Simulation summary

compound	space group	system	theory	remark	electron affinity χ [eV]
monoclinic BaS2 (barium disulfide)	C2/c, monoclinic	(010)-oriented surface, 9.4 Å thick layer	HSE06@PBE	-	2.17
In5NAs3Sb	R3m	(11-20) surface, 4.2 Å film	r²SCAN	-	3.71
SrCaGe	P4/nmm	(100) surface, 22.0 Å film	LAK	-	2.53
hexagonal YTlSeTe(11-20)	P-6m2, hexagonal	8.4 Å thick layer	GGA-PBEsol	-	3.14
triclinic Si2Te2I	P-1, triclinic	isolated sheet, thickness 1 layer	mTASK	-	2.57
ZrNCl (zirconium nitride chloride)	-	isolated sheet	MS1	-	4.46
MnFe2F8	I-42m	(101) surface, 4.3 Å film	HSE	not the ground state	5.90
rhombohedral Pb4S2SeTe(10-10)	R-3m, rhombohedral	6.2 Å thick layer	HSE12	-	4.00
TaMoReSe6	Cm	sheet, 3 layers	HSE06+D3	doubtful	4.06
hexagonal CaAuAs(11-20)	P63mc, hexagonal	8.8 Å thick layer	HISS	-	3.28
triclinic CuC2NH2Br	P-1, triclinic	isolated sheet, thickness 1 layer	r2SCAN+D3(BJ)	-	3.68
orthorhombic ZnInNO(100)	Pca21, orthorhombic	8.8 Å thick layer	HISS	-	4.22